Computed values

[optB88-vdW on rev-vdW-DF2 geometries] clean Pd(111), ordered monolayer of the amine C6H7N (R-NH2 → RNH2*, R = phenyl) (remark: not checked against measurements; r2SCAN+rVV10's magnetism here may be an artefact; a small difference, which magnifies errors; at one density or more, not every molecule is bonded to the surface; at one density or more, without spin, though the layer may be magnetic): incremental reaction energy per added molecule (4.36 → 5.09 nm⁻², negative if exothermic) = -0.4 eV
[optB88-vdW//rev-vdW-DF2] H2* dissociation to 2 H* on acac/Rh(211) at 2.2 acac/nm², 1.78 nm² cell, acac: acetylacetonate (remark: the same calculation in rev-vdW-DF2 missed its lab check on clean surfaces' barriers): reverse activation barrier from the separately adsorbed products = 0.62 eV, apparent activation energy relative to the gas-phase reactant = -0.10 eV
[r²SCAN with half a core hole] amorphous InZnO_x (In/Zn = 1/2), O atom (neighbours Zn at 1.92 Å (which has 4 O), Zn at 1.98 Å (4 O), Zn at 1.98 Å (4 O), Zn at 1.99 Å (4 O)), defect-free quenched model 7 in its rearranged, lower-energy state, convolved with a 1 eV broadening function, energy axis calibrated on the observed ZnO peak (remark: not checked against measurements; a learned potential made the glass): O K-edge XANES peak height (absolute cross section, peak 1 of 4) = 1.30 Mb, O K-edge XAS intensity at the top of peak 2 of 4 (as a cross section) = 0.83 Mb, O K-edge XANES peak cross-section (peak 3 of 4) = 0.68 Mb, O K-edge XAS intensity at the top of peak 4 of 4 (as a cross section) = 0.55 Mb
[r²SCAN ΔSCF on r²SCAN+rVV10 geometries] amorphous HfO2 with 6.7 OH groups/nm², surface Hf atom (bonded to 6 O, and to Se of the adsorbate; 3.3 Å below the adsorbate-free surface's top heavy atom) beside intact adsorbed H2Se, θ = 0.84 nm⁻² (remark: its lab check passed, but had no case like this; one small patch, and a learned potential made the glass; less sure for a transition metal in a compound): ΔBE(Hf 4f7/2) vs. the substrate peak = 0.23 eV, initial-state component of the Hf 4f7/2 binding energy shift with respect to the substrate line = 0.18 eV, ΔBE_final(Hf 4f7/2) vs. substrate peak = 0.05 eV
[binary-encounter-Bethe (BEB) theory on G0W0 levels//ωB97X-D3(BJ)] gaseous Ta(vinyl)F4, name: tetrafluoro(vinyl)tantalum (remark: not checked against measurements): ⟨σ_ion v⟩ for Maxwellian electrons at kT_e = 2 eV = 1.1e-16 m³/s, ⟨σ_ion v⟩ for Maxwellian electrons at kT_e = 3 eV = 1.2e-15 m³/s, ⟨σ_ion v⟩ for Maxwellian electrons at kT_e = 5 eV = 1.1e-14 m³/s, ⟨σ_ion v⟩ for Maxwellian electrons at kT_e = 10 eV = 6.9e-14 m³/s
[RPBE + harmonic transition-state theory on rescaled r²SCAN geometries and vibrations] IrSi (Pnma), S migration by the interstitial mechanism, on the way S takes a site of Si and pushes that atom out, in the fastest direction, along [001], under 1 bar each of H2S and H2, as if the solution stayed dilute and no compound formed (remark: not checked against measurements; one saddle of the network is mostly a move of host atoms, with an assumed prefactor): log₁₀ of the permeability Φ (atoms m⁻¹ s⁻¹) at 100 °C = -45.2, log₁₀ of the permeability Φ (atoms m⁻¹ s⁻¹) at 400 °C = -16.3, log₁₀ of the permeability Φ (atoms m⁻¹ s⁻¹) at 800 °C = -2.8
[ωB97M-V/C-PCM//B3LYP-D4] the aqueous cleavage of the Si-Si bond of Si(OH)-Si at a corner of a ten-atom cage cut from silicon and capped with H, as on a (111) face (a cluster model of silicon) by NH2O⁻, 3 further explicit waters, etchant at 1 mol/L, associative path (remark: this method missed its lab check): ΔG‡ at 25 °C (maximum rise in G from the reactants or any prior minimum) = 42.7 kJ/mol, lg(k/s⁻¹) per bond from Eyring theory at 25 °C and c(etchant) = 1 mol/L = 5.3
[r²SCAN] a-InGaZnO (In:Ga:Zn = 4:1:1), O atom (bonded to 2 In and 1 Ga; 2.98 Å from the defect) at an O vacancy holding two H (charge +2; as one H on metal and a hydroxyl; the missing O was bonded to 3 In and 1 Zn; nearest metals In at 2.1 Å, In at 2.3 Å, Zn at 2.3 Å, In at 2.6 Å and Ga at 3.3 Å) (remark: not checked against measurements; a learned potential made the glass; without the cell's charged background, about 0.2 eV higher per unit of positive charge; with the core hole its sign may differ): O 1s binding energy shift without final-state effects, relative to the O average in the defect-free film = 0.01 eV, initial-state O 1s core-level shift (CLS) from the same atom's binding energy in the pristine structure = 0.19 eV
[GGA-PBEsol] AlN(10-10), with one OH on each top Al and one H on each top N, band of the C-H stretch of CH3 bonded to N (the highest in wavenumber of 3 such; one mode per cell) at the reacting site after the step O-H* + Hf(NMe2)4 → O-Hf(NMe2)3* + HNMe2, 0.9 nm² cell (remark: the product may have lower forms): band position (harmonic approximation) = 2992 cm⁻¹
[ωB97M-V//ωB97X-D3(BJ)] Al(CH3)2Cl + (CH3)2NNH2 → Al(CH3N(CH3)NH)(CH3)Cl + CH4 (protonolysis, gas phase): molar reaction enthalpy ΔrH at T = 298 K = -110.8 kJ/mol, ΔG of reaction at 100 °C and 1 bar = -93.1 kJ/mol, ΔG of reaction at 200 °C and 1 bar = -88.6 kJ/mol, ΔG of reaction at 300 °C and 1 bar = -84.1 kJ/mol, ΔG of reaction at 400 °C and 1 bar = -79.7 kJ/mol
[r²SCAN+rVV10] Ge(100)-(2×1), with one H on each dimer atom, after replacing 1.6 H per nm² by Br, reaction H(surface) + HBr(g) → Br(surface) + H2(g), 1.28 nm² cell (remark: this method missed its lab check on metals): mean ΔE_rxn from zero up to this coverage = -0.89 eV, average ΔE of reaction over the coverage range from 0.8 per nm² to the present coverage = -0.88 eV
[r²SCAN-D4//ωB97X-D3(BJ)] product complex (PC) for the ligand exchange HfH3F(g) + SiH4(g) → HfH4(g) + SiH3F(g), calculated as a singlet (remark: not checked against measurements): enthalpy relative to the separated reactants at 298 K = 69.0 kJ/mol
[r²SCAN on r²SCAN+rVV10 geometries] 2H-WSe2 (P63/mmc) with Os on 4.17% of the W sites (6.7×10²⁰ cm⁻³), bulk layered crystal, periodic array of neutral dopants, at the undoped r2SCAN+rVV10 lattice, site symmetry mm2, no spin-orbit coupling (remark: not checked against measurements; other states lie between the host-like edges): computed dopant-induced band-gap change ΔEg between host-derived band edges = 0.026 eV
[HSE06 at r²SCAN's lattice] rutile germanium dioxide, V_Ge-H_i pair, q = -3, point group Cs: H–O bond length at the defect = 0.983 Å, H···O distance from the defect H atom to the nearest acceptor it points toward = 2.115 Å
[r²SCAN+rVV10] polar o-ZrO2 co-doped on the cation sublattice with Ge (6.25%) and Ce (6.25%), fully relaxed, single Zr28Ge2Ce2O64 SQS: CN_eff(Ge) = 5.2, mean bond distance of Ge to its bonded neighbours = 1.910 Å, CN_eff(Zr) = 6.4, mean bond distance of Zr to its bonded neighbours = 2.134 Å, CN_eff(Ce) = 6.6, mean bond distance of Ce to its bonded neighbours = 2.256 Å
[r²SCAN] antipolar orthorhombic (Pbca) Hf0.75Zr0.25O2 with Mg on 6.25% of the cation sites and compensating vacancies on 3.12% of the O sites, stress-free, one quasi-random Hf23Zr7Mg2O62 cell (remark: not checked against measurements): shortest lattice parameter of the pseudocubic cell = 5.018 Å, intermediate pseudocubic lattice parameter = 5.094 Å, largest of the three pseudocubic cell lengths = 5.203 Å